Simulation summary

Al2ScInN4 (P2/m) by SCAN (remark: doubtful) → electron band mass 0.58 mₑ